Simulation summary

r2SCANh run on orthorhombic C₁₀H₄F₂O₂S (space group Pnma, No. 62) finished: calculated band gap Eg = 4.35 eV
AM05 run on trigonal Sn₂CuNi₈Ag (space group P3m1, No. 156) finished: DOS within ~0.4 eV of EF = 1.151 states/eV per atom
SCAN+rVV10 run on orthorhombic Co₂Te (space group Cmcm, No. 63) finished: magnetization M = 0.96 μ_B/atom
r²SCAN run on CuMoF6 (space group P63/mmc) finished: magnetization M = 0.12 μ_B/atom